| Crystal | Case | Functional | Remark | Ground-state q_Bader(F) [e] |
|---|---|---|---|---|
| α-Al2O3(0001) after fluorination, with 15.3 F atoms/nm² in bridge sites | surface F atom (bonded to O of the adsorbate; 1.4 Å above the adsorbate-free surface's top heavy atom) beside reacted atomic O (turned into FO (with F from the slab, on Al)), surface coverage 0.73 nm⁻² | r²SCAN on r²SCAN+rVV10 geometries | other products may be lower | -0.16 |